With PBE+D3(BJ), we obtain for a two-dimensional crystal of LiPO₂H₂ [#12] (1 ML) an electron affinity of 0.91 eV. With GGA-PBE, we obtain for a (001)-oriented slab of Fe₂NiO₃ (~13 Å thick, outermost Fe replaced by Cu) a density of states within about 0.2 eV of the Fermi level of 0.489 states/eV per atom, a spin polarisation near the Fermi level of -40.23 % and a largest spin moment on one atom of 3.779 μB.